Calculated properties

formula, space group, method, result
silver copper iridium oxide (AgCuIrO₄), Imma, r2SCAN+U, volume per atom 12.3 A^3/atom
Li₂SbBr₆, Pnnm, r2SCAN+rVV10, electric field gradient Vzz at Li -0.03 ×10²¹ V/m²; electric field gradient Vzz at Sb -1.91 ×10²¹ V/m²; asymmetry parameter η of the Sb EFG tensor 0.17; absolute value of the nuclear quadrupole coupling constant of antimony 25.0 MHz; position of the highest-frequency peak in the antimony NQR spectrum 7.46 MHz
V2CP MAX phase, P63/mmc, DFT (r2SCAN), bare Drude plasma energy 4.19 eV; lowest bare plasma energy over all polarisations 3.84 eV; lowest volume plasmon energy Ep 20.24 eV; αs (opaque sample) 44 %; T_vis of a 10 nm film 24 %; width of the hyperbolic frequency range 0.00 eV
Fe2Rh3Pt3, Pmmm, DFT (r2SCAN), stiffness matrix element C11 365 GPa; stiffness matrix element C12 183 GPa; stiffness matrix element C13 203 GPa; stiffness matrix element C22 363 GPa; stiffness matrix element C23 192 GPa; stiffness matrix element C33 359 GPa